Simulation summary

PtNiGeSi (space group Pmm2) | PBEsol | speed of sound (shear waves, polycrystal) 2.341 km s⁻¹ | elastic Debye temperature θD 327.5 K
ordered ZnS0.25Se0.5Te0.25 (space group Pmm2), under +1.2% shear between [100] and [010] | GLLB-SC | calculated minimum vertical band gap 1.830 eV
Gd1 O1 Sb1 Ta1 (space group P4/nmm) | PBEsol+U | density of electronic states g(E) within roughly 0.2 eV on either side of the Fermi level 0.551 states/eV per atom | spin polarisation in the vicinity of the Fermi level 3.05 % | maximum site-projected spin moment 6.855 Bohr magnetons
Ge4 N8 Pb1 Si1 (space group R3m) | SCAN+rVV10 | formation enthalpy 0.06 eV per atom
In1 Sc2 Te1 (space group R3m), at the lattice parameters of Sc2InSe | PBEsol | c-axis resistivity–mean free path product 25.52 10⁻¹⁶ Ω m²
B4 Mo1 Nb1 Ti2 (space group Amm2), at the lattice parameters of NbW2MoB4 | HSE06 | calculated VBM–CBM gap 0.00 eV
Rh2 Ru1 Sc3 (space group P-3m1) | WC | density of electronic states g(E) within roughly 0.4 eV on either side of the Fermi level 0.377 states/eV per atom
ordered TaSi0.5Ge0.5 (space group Cmmm) | r2SCAN | V/N 16.2 Å3/atom